First-principles data

We ran rev-vdW-DF2 on the reaction MoO(Cp)* → MoO* + (Cp)* on Mo(321) (remark: this method puts whole depositions too far uphill) and found that its reaction energy (each species adsorbed separately) is -0.37 eV.
When the TaSi₂(101̄2) slab with one S atom substituted at the Ta site 1.2 Å below its Si-terminated surface (S moves off-site on relaxation) is calculated with RPBE on rescaled rev-vdW-DF2 geometries (remark: the same calculation in rev-vdW-DF2 missed its lab check on pure metals; metastable, as the impurity lies lower away from the site), the substitution energy (S taken from gaseous H2S minus H2, Ta returned to solid Ta) is 1.81 eV and the segregation energy (from the like site 4.2 Å deep, negative if this site is favored) is -2.63 eV.
When gaseous GeCl3(OPh) (name: trichloro(phenoxy)germane) is calculated with ωB97M-V//ωB97X-D3(BJ), the change in the cation's energy on relaxing from the neutral's geometry is -0.65 eV and the change in the anion's energy on relaxing from the neutral's geometry is -1.46 eV.
When a 5-atom Al nanocluster on a single-layer 1T-PtSe₂ nanosheet (most stable configuration found, no reaction with the surface) is calculated with r²SCAN+rVV10 (remark: this method missed its lab check; rests on an intact structure that is metastable against reacting with the surface), the binding energy per atom against isolated adatoms (positive if bound) is 0.51 eV, the energy to detach one atom as an isolated adatom is 0.68 eV, the energy per atom relative to the bulk metal is 1.21 eV, the binding energy per atom against free atoms (positive if bound) is 2.53 eV and the energy to split into adsorbed clusters of 3 and 2 atoms is 1.38 eV.
When an In atom (bonded to 6 O; 2.74 Å from the defect) at interstitial H (charge -1; as a hydroxyl; nearest metals Zn at 2.3 Å, In at 2.5 Å, In at 2.6 Å, In at 2.7 Å and In at 2.9 Å) in amorphous phase of InGaZnO₄ (270 K/ps quench) is calculated with LAK on r²SCAN geometries (remark: such values missed their lab check, which had only other elements; a learned potential made the glass; metals trap two of the electrons, and in HSE06 such forms are almost never as stable as charge +1), the quadrupole coupling C_Q of ¹¹⁵In is -288 MHz.
We ran PW6B95-D3(BJ)//ωB97X-D3(BJ) on the product complex (PC) for TaF₅ + HI → TaF₄I + HF (protolysis, gas phase) (multiplicity: singlet) (remark: not checked against measurements) and found that its enthalpy at 298 K relative to the separated reactants is 14.4 kJ/mol.
We ran DD-PBE0 on HSE06 geometries on the vacancy in diamond-cubic germanium (at the measured lattice, charge -1, spin 1/2, about Cs symmetry, nucleus: Ge with 4 Ge at 2.45 to 2.47 Å, 4.2 Å from the atom with the most spin, mean of 2 alike) (remark: probably depends on the cell's size; sensitive to the k-mesh) and found that its net spin on the atom (in its Voronoi cell) is 0.033 electrons.
We ran r²SCAN+rVV10 on a free-standing (110) film of 4 cation layers cut from rutile (P42/mnm) TiO2 (2×1 cell, with 4 H2O taken up on each face per 38 Å² cell) (remark: not checked against measurements) and found that its mean bond length of O bound to 2 cations (at the surface) is 1.85 Å, its mean Bader charge of O bound to 2 cations (at the surface) is -1.09 e, its mean bond length of O bound to 3 cations (at the surface) is 1.96 Å, its mean Bader charge of O bound to 3 cations (at the surface) is -1.19 e, its mean bond length of OH bound to 1 cation (at the surface) is 1.96 Å and its mean Bader charge of OH bound to 1 cation (at the surface) is -0.62 e.